Computed values

According to r2SCAN+rVV10, Bi_3 on clean rutile TiO2(110) (most stable flat-lying geometry) (remark: depends on the slab's thickness) has a min. d(Bi–Bi), intracluster of 2.91 angstrom, a d_min(O_surf) of 2.22 angstrom, a net Bader charge of the cluster of 0.88 e, a net spin magnetisation of the cluster by Hirshfeld partitioning of 0.0 Bohr magnetons and a binding energy of the cluster to the surface, relative to the free cluster in the same frozen geometry (positive if bound) of 1.95 eV.
According to r2SCAN+rVV10, a 5-atom Bi cluster on Si(111), with one CH3 on each top Si atom (lowest flat-lying form) has a min. d(Bi–Bi), intracluster of 2.83 angstrom, a d_min(H_surf) of 3.41 angstrom, a net Bader charge of the cluster of -0.05 e, a net spin magnetisation of the cluster by Hirshfeld partitioning of 0.8 Bohr magnetons and a binding energy of the cluster to the surface, relative to the free cluster in the same frozen geometry (positive if bound) of 0.71 eV.